DFT results

triclinic Ca₇BeNb₈F₄₈ [P1] | r2SCAN (remark: the magnetic order is undecided) | largest atomic moment 0.55 μB | magnetisation 0.08 T | lead of parallel spins over the best other order 0.0 meV per magnetic atom